Simulation summary

Formula & System & Method & Remark & Result \\
\hline
amorphous phase of In-Ga-Zn-O with 3:1:2 cation stoichiometry & O atom (bonded to 2 In, 1 Ga and 1 Zn; 3.06 Å from the defect) at an O vacancy (charge +2; the missing O was bonded to 2 In and 2 Zn; nearest metals Zn at 1.9 Å, In at 2.2 Å, In at 2.3 Å, Zn at 2.5 Å and In at 3.6 Å) & LAK on r2SCAN geometries & such values missed their lab check; a learned potential made the glass; the sign means little, as η is near 1 & quadrupole coupling C_Q of ¹⁷O 3.22 MHz \\
HO2⁻ oxidation of the germanium–hydrogen bond of GeH(GeH3)2-H, a cluster representing germanium, in aqueous medium & no further explicit waters, etchant at 1 mol/L, one-step oxidation & LC-ωPBE-D3(BJ)/SMD//B3LYP-D4 & this method missed its lab check; B3LYP-D4 and ωB97M-V disagree, so the saddle may be misplaced; with so few waters the separated reactants lie too high, so the etchant seems too reactive; ωB97M-V's barriers for Ge and SiGe are far above those from measured etch rates & Gibbs energy barrier at 25 °C (largest rise from the reactants or any minimum reached first) 135.2 kJ/mol; log10 of the Eyring rate per bond in s⁻¹ (25 °C, 1 mol/L of etchant) -10.9 \\
Hf0.5Zr0.5O2/SiO2 (IL)/Si(001) & Hf atom (bonded to 6 O at 1.99 to 2.23 Å; at the SiO2/Hf0.5Zr0.5O2 interface nearest the channel's lower face) in a stack & HSE06 & one small model of the interface & intrinsic-atomic-orbital (IAO) charge of Hf (ground state) 1.63 e \\
O-site vacancy in amorphous quaternary In–Ga–Zn–O, In:Ga:Zn = 1:1:4 & E_F − E_CBM = 0, Δμ = 0 with respect to ½O2 & HISS & a learned potential made the glass; not checked against measurements & standard deviation over samples of the lowest formation energy plus long-range migration barrier (charge +2) 0.23 eV \\